Simulation summary

| formula | space group | case | theory | remark | result |
|---|---|---|---|---|---|
| initially bare MgO(100), then modified (O replaced by 2 F: 5.7 per nm²) | - | recoil ejection of MgF from the surface, kick along the outward normal to the group MgF as a whole with ligands that it shared with its neighbours, which has 1 Mg-O, 3 Mg-F and 2 F-Mg bonds to the surface and whose Mg lies 0.16 Å below the highest atom, 1.41 nm² cell at 0 K, one trajectory after a recoil of 16.85 eV | r2SCAN molecular dynamics | - | atomic-sphere magnetic moment of the MgF group at t = 6.25 fs 0.00 μ_B; atomic-sphere magnetic moment of the MgF group at t = 12.56 fs 0.00 μ_B; atomic-sphere magnetic moment of the MgF group at t = 18.97 fs 0.00 μ_B; atomic-sphere magnetic moment of the MgF group at t = 25.47 fs 0.00 μ_B; atomic-sphere magnetic moment of the MgF group at t = 33.14 fs 0.00 μ_B; atomic-sphere magnetic moment of the MgF group at t = 41.96 fs 0.00 μ_B |
| 2H-MoTe₂ | P6₃/mmc, hexagonal | point defect Ir_Mo | DD-RSH-CAM | - | PL FWHM (300 K, hole capture, initial charge -1) 0.18 eV |
| amorphous InGaZnO₄ with 6.9 OH/nm² | - | band of the O-H stretch of OH bonded to Ga and In (one mode per cell) at the reacting site after the step O-H* + O-SiH2(NHtBu)* → (O)2SiH2* + tBuNH2 (earlier: SiH2(NHtBu)2 binds at O-H and loses NHtBu as tBuNH2), lateral cell size 1.2 nm² | r2SCAN+rVV10 | not checked against measurements; one small patch, and a learned potential made the glass; the product may have lower forms | infrared band strength per cell for out-of-plane polarisation 4.6 km/mol |
| surface reaction BH₂OC(CF₃)(CHC(CF₃)(O))(ads) → hfac(ads) + BH₂(ads) on Rh(100) | - | hfac: hexafluoroacetylacetonate | r2SCAN+rVV10//rev-vdW-DF2 | the same calculation in rev-vdW-DF2 missed its lab check | E_TS − E(gas-phase reactant) -2.73 eV |
| non-crystalline Zn₂SiO₄ | - | reaction Si-O + NH3 → Si-NH2 + H-O of one molecule with one Si-O bond, one representative site: d(Si–O) = 1.61 Å, attacked Si neighbors 4 O, leaving O neighbors 1 Si + 2 Zn, ∠Si–O–X = 108°, 143° from this bond | r2SCAN+rVV10 | this method missed its lab check on reaction energies; a learned potential made the glass; other bonds change too; the search is unsure in glasses with a metal; the attacked bond doesn't fully break | product-state energy with the free molecule plus empty glass as the zero of energy (negative = more stable) 1.25 eV |
| adsorbed fluorine atom on freestanding single-layer WS₂ (2H phase) under a biaxial tensile strain of 4% | - | - | r2SCAN+rVV10+SOC | such values missed their lab check | (+1/0) defect level above the top of the valence band 0.22 eV; (+1/0) defect level below the bottom of the conduction band 0.76 eV; defect level ε(+1/0) with respect to the vacuum level -5.45 eV; (0/-1) defect level above the top of the valence band 0.75 eV; (0/-1) defect level below the bottom of the conduction band 0.24 eV; defect level ε(0/-1) with respect to the vacuum level -4.92 eV |
| indium zinc oxide (amorphous, 1 In per 3 Zn) | - | metal atom (of those within 4 Å) whose 1s level changes most at interstitial H (charge +1) | HSE06 ΔSCF on r2SCAN geometries | not checked against measurements; a learned potential made the glass; without the cell's charged background, about 0.2 eV higher per unit of positive charge; some sites include a lasting rearrangement of the glass | minimum Zn 2p core-level shift (CLS) across 25 Zn sites, referenced to the mean Zn binding energy in the defect-free film -0.35 eV; XPS binding-energy shift of Zn 2p from the zinc average in the defect-free film (highest value among 25 sites where the probed atom is Zn) 1.02 eV; mean Zn 2p binding energy of the 5 sites bound to 3 O minus that of all Zn atoms in the defect-free film 0.64 eV; mean Zn 2p binding energy of the 20 sites bound to 4 O minus that of all Zn atoms in the defect-free film 0.16 eV |
| (101) surface of α-cristobalite SiO₂ with 4.9 Q³ silanols per nm² | - | reaction Si-O-H* + Zr(NMe2)4 → Si-O-Zr(NMe2)3* + HNMe2 (next cycle's ligand exchange; following O-H* + SiCl4 → O-SiCl3* + HCl and then O-SiCl3* + H2O → O-SiCl2(OH)* + HCl and then O-SiCl2(OH)* + H2O → O-SiCl(OH)2* + HCl and then O-SiCl(OH)2* + H2O → O-Si(OH)3* + HCl; the grafted Si is bonded to one O of the surface), periodic cell with a 1.63 nm² cross section | RPBE//r2SCAN+rVV10 | not checked against measurements | reactant adsorption energy (negative if bound) 0.12 eV; energy of the separated products relative to the separated reactants -0.86 eV; energy of reaction ΔE_r at the most favourable site studied (reactants and products both separated) -0.88 eV; reaction energy from isolated reactants to adsorbed products (before desorption) -0.79 eV; ΔE for desorption of the volatile product -0.07 eV |
| wurtzite GaN | P6₃mc, hexagonal | Cd_Ga–Zn_Ga pair, charge 0, spin 1, about C1 symmetry, nucleus: Ga with 4 N at 1.93 to 1.95 Å, 1.93 Å from the atom with the most spin, mean of 2 alike | HSE06 hybrid DFT | the sign means little, as η is near 1 | C_Q(⁶⁹Ga) -6.23 MHz; asymmetry parameter η 0.93 |
| Ga dangling bond (back-bonds to two As and one O) near Al₂O₃ on In₀.₅Ga₀.₅As(001) with a cation-terminated surface | - | 0.5 Å into the In0.5Ga0.5As from interface 2, the lower cation-terminated (001) face of In0.5Ga0.5As against Al2O3, total charge 0, reaction: Ga• + H2S → Ga-SH + H | RPBE | one path at one site in one model; the released atom ends up bonded, not free; not checked against measurements | initial-state energy, E_IS, with the lone neutral dangling bond and H₂S in the gas phase as the energy zero 0.79 eV; E_TS − E(DB⁰) − E(H₂S, gas) 1.75 eV |
| otherwise adsorbate-free InN(101̄0) surface | - | reaction Ga(CH3)2* → GaCH3* + CH3* (decomposition of an adsorbed fragment; the group's CH3 moves to a surface In atom that is three or more bonds from its site, and its Ga atom bonds to a surface N atom that is two bonds from its site) at two bonded surface atoms (In-H and N-Ga(CH3)2), 1.61 nm² slab cell | r2SCAN+rVV10 | - | length of the newly formed C-In bond in the product 2.17 Å; length of the newly formed Ga-N bond in the product 1.94 Å |
| Ga₃AlP₄ | P4̄3m, cubic | point defect Sc_Ga, ordered alloy, chemical potentials referenced to the elemental phases | HSE06 hybrid DFT | a hybrid suits this metal reservoir poorly; not checked against measurements | formation energy (E_F = E_g/2) -0.58 eV; equilibrium charge state for a mid-gap Fermi level 0.00 e; defect formation energy of the 0 charge state for E_F at the valence band edge -0.58 eV |
| [Ce(C₂O₄)₂(OH)(H₂O)₂]2− in water | - | distorted capped trigonal prismatic, doublet, ligand bound by 4 carboxyl O; ligand, in any protonation state: oxalate | B3LYP-D4/C-PCM with no outer waters | - | highest harmonic vibrational frequency 3836 cm⁻¹ |
| SiCl₃I adsorbed on the (110) facet of Mo₅Si₃ with Si as the terminating layer | - | - | rev-vdW-DF2 | - | closest I(ads)–Mo(surf) contact 2.83 Å; max. Cl-Si bond length (adsorbate) 2.05 Å; d(Si–I) in the adsorbate 2.62 Å |
| elementary step CH₂CCHCC* → CH₂CCH* + C2* over Al/Cu-terminated η2-CuAl(001) with lattice axes ordered b < c < a | - | - | optB88-vdW//rev-vdW-DF2 | the same calculation in rev-vdW-DF2 missed its lab check; the surface itself rearranges | intrinsic activation energy of the surface step, from the adsorbed reactant 1.78 eV |
| Ta2AlC | P63/mmc | N trapped at a vacancy of C, N next to 6 Ta, including the vacancy's formation, N taken from NH3 with release of H2, removed C referred to the pure element | PBEsol on rescaled r2SCAN geometries | not checked against measurements | solution energy without ZPE correction 0.59 eV; solution energy including r2SCAN zero-point energy 0.18 eV |